[rev-vdW-DF2] MoCl adsorbed on B-precovered Mo(110) with 23.2 B atoms per nm², 1.12 nm² cell: shortest interfacial Mo–B bond, adsorbate Mo to surface B = 2.20 Å, d_min(Mo_ads-Mo_surf) = 3.02 Å, d(Mo–Cl) in the adsorbate = 2.25 Å